Formula; Symmetry; Case; Method; Remark; Result
tantalum niobium phosphide Ta2NbP; Cmcm, No. 63; (010) facet, film 4.8 angstroms in thickness; r²SCAN; -; E_vac − EF 4.31 eV
ordered Mg1.5Zn0.5In; P4/mmm, No. 123; -; r2SCAN+D3(BJ); -; average DOS within approximately ±0.4 eV of the Fermi level 0.366 states/eV per atom
samarium thallium sulfide SmTlS2; R-3m, No. 166; La_{Sm} center, 1 of 7 replaced; r²SCAN; doubtful: the cells may be in different spin or electronic states, so their differences needn't come from the stated change; "average DOS within approximately ±0.4 eV of the Fermi level 0.429 states/eV per atom; degree of spin polarisation around EF 88.71 %; total magnetic moment per cell 30.12 μB; largest on-site spin moment 4.997 μB"
barium lead fluoride BaPbF6; R-3, No. 148; -; PET-MAD-S 1.6 (machine-learned potential); without LO-TO splitting; highest optical phonon frequency at Γ 515 cm^-1
ordered Hf0.5Zr0.5Ag; Cmm2, No. 35; -; r2SCAN+SOC; -; average DOS within approximately ±0.4 eV of the Fermi level 0.503 states/eV per atom
La4GePTe2; P2/m, No. 10; Se_{P} center, 1 of 4 replaced; LDA; -; average DOS within approximately ±0.4 eV of the Fermi level 0.342 states/eV per atom
Hf3Cu intermetallic; P4/mmm, No. 123; Mo_{Hf} center (13-fold site), 1 of 24 replaced; HSE06; -; average DOS within approximately ±0.4 eV of the Fermi level 0.663 states/eV per atom
VMoRu intermetallic; P4/nmm, No. 129; (100) facet, film 12.1 angstroms in thickness; HSE06; -; computed electronic band gap 0.00 eV
ZrTa5Mo6 intermetallic; C2/m, No. 12; v_{Ta}[0] center (site 2 of 3), 24-atom simulation cell, with respect to the elemental phases; HSE06; doubtful: it includes the strain energy of another functional's geometry; defect formation enthalpy ΔHf 4.98 eV
sodium copper carbide NaCuC2; P4/mmm, No. 123; (110) facet, film 15.8 angstroms in thickness; PBEsol+D3(BJ); doubtful: it includes the strain energy of another functional's geometry; E_surf 0.36 J/m^2
hafnium niobium antimonide HfNb2Sb; Cmcm, No. 63; -; HSE06; -; average DOS within approximately ±0.2 eV of the Fermi level 0.441 states/eV per atom
Hg3STe2(100) surface; Cmc2_1, No. 36; film 6.7 angstroms in thickness; SG4; -; valence band maximum below the vacuum level 5.27 eV
BaAl2S2Se2; Cccm; -; LMBJ; -; conduction-band effective mass 0.64 m0
Hf2RuZn intermetallic; P4/mmm, No. 123; (110) facet, film 13.6 angstroms in thickness; rMS-RPBEl; -; E_vac − EF 4.08 eV
kesterite Cu2ZnSnSe4; I-4, No. 82; Cr_{Cu} center (site 1 of 2), 1 of 8 replaced; GGA-PBEsol; doubtful: the moment doesn't fit the electron count, so bands are partly filled on this k-mesh; "total magnetic moment per cell 4.63 μB; largest on-site spin moment 3.396 μB"
hafnium iron palladium antimonide Hf2FePdSb2; I-42d, No. 122; -; r²SCAN; -; atomic volume 19.7 Å³ per atom